Calculated properties

Formula	Space group	Case	Method	Remark	ΔE_sub [eV]
CdHgSeTe	R3m	Bi substituting for Se, 1 in 7	SevenNet-l3i5 (machine-learned potential)	-	1.31
In2Ga3AlSbAs5	Cm	Ge_In (next to 2 As and 2 Sb), on 1 of 6 sublattice sites	PBE+D3(BJ)	doubtful: it includes the strain energy of another functional's geometry	0.40
Ta3TiC4	Pm-3m	Nb_Ti, on 1 of 4 sublattice sites	GGA-PBE	-	0.84
ordered Hf0.5Ti0.5SeTe	P2/m	Bi_Se, on 1 of 8 sublattice sites	r2SCAN+rVV10	doubtful: it includes the strain energy of another functional's geometry	2.61
Sc4AlN5	R-3m	Hg substituting for Al, 1 in 4	GGA-PBEsol	-	6.75
Mg2Hf3O8	P63mc	In substituting for Mg (4-fold site), 1 in 4	SevenNet-0 (machine-learned potential)	-	3.62
SiZrO4	I-4m2	Ta_Zr, at a (001) biaxial strain of -3.6% (ordered structure's axes), site fraction 1/5	WC	doubtful: it includes the strain energy of another functional's geometry	3.22
orthorhombic SiS2	-	Al_Si, on 1 of 16 sublattice sites	DFT-LDA	doubtful: it includes the strain energy of another functional's geometry	0.17
ordered Si0.5Ge0.5	Cm	B_Si (site 4 of 5), on 1 of 15 sublattice sites	rSCAN	doubtful: it includes the strain energy of another functional's geometry	0.85
C15 HfV2	-	Mn_Hf, on 1 of 8 sublattice sites	PET-OMat-S (machine-learned potential)	-	0.46
ordered In0.5Al0.5N	R3m	C_N (next to 1 Al and 3 In), on 1 of 14 sublattice sites	r²SCAN	-	3.84
BaFe2TiO6	R3	Ta substituting for Ti, 1 in 4	GGA-PBE	-	-0.05